YScInN3 (space group P3m1), -3% biaxial strain in the (0001) plane by HSE06 → calculated band-gap energy 1.96 eV
Gd₂AuGa₆Si₄ (space group R3̄m) by PBE+U → enthalpy of formation -0.27 eV/atom
Sn₂CSiO₈ (space group Cmmm) by SevenNet-0 (machine-learned potential) (remark: without LO-TO splitting) → maximum zone-center phonon frequency (no LO-TO splitting) 2298 1/cm
W2SeTe3 (space group P3m1), -2.4% uniaxial strain along [11-20] by PBE0 → calculated band-gap energy 1.84 eV